First-principles data

In₃AlF₆ (Fmmm), p-type conduction | r2SCAN+SOC (remark: The undoped crystal's own electrons and holes change the coefficient by 10 μV/K or more up to 10¹⁸ per cm³ at 900 K, and the second set's often at heavier doping and lower temperature too. Those values hang on the gap, and on giving electrons and holes the same relaxation time. r2SCAN usually makes a gap too narrow. HSE06 gives these bands a gap of 1.75 eV) | 600 K Seebeck coefficient when doped to 1e+18 carriers per cubic centimeter 627 uV/K | 600 K Seebeck coefficient when doped to 1e+19 carriers per cubic centimeter 429 uV/K | 600 K Seebeck coefficient when doped to 1e+20 carriers per cubic centimeter 234 uV/K | 600 K Seebeck coefficient when doped to 1e+21 carriers per cubic centimeter 76 uV/K
MgZrO₃ (R3c), electrons as charge carriers | r2SCAN+SOC | 600 K Seebeck coefficient when doped to 1e+18 carriers per cubic centimeter -831 uV/K | 600 K Seebeck coefficient when doped to 1e+19 carriers per cubic centimeter -632 uV/K | 600 K Seebeck coefficient when doped to 1e+20 carriers per cubic centimeter -434 uV/K | 600 K Seebeck coefficient when doped to 1e+21 carriers per cubic centimeter -238 uV/K
Mg₃ZnO₄ (R3̄m), electrons as charge carriers | r2SCAN+SOC | 600 K Seebeck coefficient when doped to 1e+18 carriers per cubic centimeter -458 uV/K | 600 K Seebeck coefficient when doped to 1e+19 carriers per cubic centimeter -264 uV/K | 600 K Seebeck coefficient when doped to 1e+20 carriers per cubic centimeter -100 uV/K
CaBiO₃ (R3), electrons as charge carriers | HSE06+SOC | 600 K Seebeck coefficient when doped to 1e+18 carriers per cubic centimeter -621 uV/K | 600 K Seebeck coefficient when doped to 1e+19 carriers per cubic centimeter -423 uV/K | 600 K Seebeck coefficient when doped to 1e+20 carriers per cubic centimeter -231 uV/K | 600 K Seebeck coefficient when doped to 1e+21 carriers per cubic centimeter -83 uV/K